First-principles data

At the DFT (PBE) level, InP3O9 in Cc (remark: doubtful) shows a hole mass (harmonic mean over directions) of 3.449 m_e.
At the DFT (PBE) level, CdZn5Te2SSe3 in Cm shows a hole mass (harmonic mean over directions) of 0.262 m_e.
According to DFT-LDA, an isolated sheet of ordered Sn0.5Ge0.5S0.5Se0.5 in Pmc2_1 (3L) has a hole mass (harmonic mean over directions) of 0.546 m_e.
According to DFT (PBE), ordered AlP0.6As0.4 in Imm2 has a hole mass (harmonic mean over directions) of 0.307 m_e.
According to rev-vdW-DF2, MoWO4Cl4 in Pm (remark: doubtful) has a hole mass (harmonic mean over directions) of 1.808 m_e.
According to PBE+D3(BJ), AlGa2B3N3As3 in P-62m has a hole mass (harmonic mean over directions) of 0.190 m_e, a shear modulus (Hill average) of 43.62 GPa, a Young's modulus (Hill average) of 110.0 GPa, a highest zone-centre vibration of the computed cell of 924.9 cm⁻¹ and a Poisson's ratio (Hill average) of 0.261.
According to r²SCAN+rVV10, an isolated sheet of B2O3 in R-3c (1 ML) has a hole mass (harmonic mean over directions) of 1.223 m_e.
At the DFT (r2SCAN) level, Sc3In2GaN6 in C2/m (remark: doubtful) shows a hole mass (harmonic mean over directions) of 0.431 m_e.
At the DFT (PBEsol) level, 1T-HfSe2 in P-3m1 (remark: doubtful: the gap is so narrow that the bands may be inverted) shows a hole mass (harmonic mean over directions) of 0.263 m_e.
According to DFT (PBE), an isolated sheet of WS2 in P6_3/mmc (2L) has a hole mass (harmonic mean over directions) of 0.883 m_e.
At the PW91 level, ordered Sn0.25Ge0.25Si0.5O2 in P1 (remark: doubtful) shows a hole mass (harmonic mean over directions) of 3.620 m_e.
According to RPBE, Cd2ZnTe3 in Cmc2_1 has a hole mass (harmonic mean over directions) of 0.223 m_e.
At the PBEsol+D3(BJ) level, ordered Cs0.5Rb0.5TlBr0.5Cl2.5 in Imm2 (remark: doubtful) shows a hole mass (harmonic mean over directions) of 0.518 m_e.
At the DFT-LDA level, a sheet of delta-GaSe in P63mc (3 layers) shows a hole mass (harmonic mean over directions) of 1.755 m_e.
At the rSCAN level, ordered AlAs0.375P0.125Sb0.5 in R3m shows a hole mass (harmonic mean over directions) of 0.227 m_e.
At the PW91 level, K2ZnS2O6 in R-3m shows a hole mass (harmonic mean over directions) of 6.914 m_e.
According to DFT (PBE), Y2ScInN4 in I-4m2 has a hole mass (harmonic mean over directions) of 0.423 m_e.
At the GLLB-SC level, ZrSn2S6 in C2/m shows a hole mass (harmonic mean over directions) of 0.824 m_e.
According to DFT (r2SCAN), Li2TeO4 in Cmcm (remark: doubtful) has a hole mass (harmonic mean over directions) of 2.273 m_e.
At the DFT (PBEsol) level, YNbO4 in P2/c shows a hole mass (harmonic mean over directions) of 1.701 m_e, a shear modulus (Hill average) of 69.88 GPa, a Young's modulus (Hill average) of 183.1 GPa, a Poisson's ratio (Hill average) of 0.310 and a longitudinal speed of sound in a polycrystal of 6.698 km/s.
According to DFT (PBE), Hg2As3I in C2/c (remark: doubtful) has a hole mass (harmonic mean over directions) of 0.709 m_e.
According to DFT (PBEsol), ordered Sc0.5In0.5N in C2/m has a hole mass (harmonic mean over directions) of 0.728 m_e, a shear modulus (Hill average) of 113.2 GPa and a Young's modulus (Hill average) of 284.6 GPa.
According to DFT (r2SCAN), ScZnAlO4 in R3m (remark: doubtful) has a hole mass (harmonic mean over directions) of 1.816 m_e.
According to DFT (PBEsol), YSc2InN4 in I-4m2 has a hole mass (harmonic mean over directions) of 0.401 m_e, a shear modulus (Hill average) of 126.2 GPa, a Young's modulus (Hill average) of 309.9 GPa, an elastic constant C11 of 340.7 GPa and an elastic constant C12 of 109.8 GPa.
At the DFT (PBEsol) level, La2YH6F3 in R-3m (remark: doubtful) shows a hole mass (harmonic mean over directions) of 0.283 m_e.
At the rSCAN level, Cu3TaSeS3 in R3m shows a hole mass (harmonic mean over directions) of 0.795 m_e.
According to DFT (PBE), ordered Sn0.375Si0.625 in Pm (remark: doubtful: the gap is so narrow that the bands may be inverted) has a hole mass (harmonic mean over directions) of 0.113 m_e.
According to DFT (r2SCAN), an isolated sheet of ordered MoS1.5Te0.5 (remark: doubtful) has a hole mass (harmonic mean over directions) of 1.593 m_e.
According to DFT (PBE), ordered Ga0.5Al1.5BN3 in Cm (remark: doubtful) has a hole mass (harmonic mean over directions) of 0.869 m_e.
At the DFT (PBEsol) level, GaAl5Sb5As in Pm shows a hole mass (harmonic mean over directions) of 0.139 m_e and an energy of mixing from GaAl5Sb6 and GaAl5As6 in the Pm structure of 18.97 meV/atom.
According to DFT (PBEsol), CaPbHfTiO6 in Pm (remark: doubtful) has a hole mass (harmonic mean over directions) of 1.623 m_e.
According to DFT-LDA, an isolated sheet of 3R-MoS2 (1 ML) has a hole mass (harmonic mean over directions) of 0.566 m_e.